compound	symmetry	functional	result
ordered In₀.₅Ga₀.₅S	P6₃mc	vdW-DF-cx	mean atomic volume 23.9 A^3/atom
Co1 Mn1 Ni2	C2/m	SevenNet-l3i5 (machine-learned potential)	lowest zone-center optical phonon frequency (negative if imaginary) 123.7 1/cm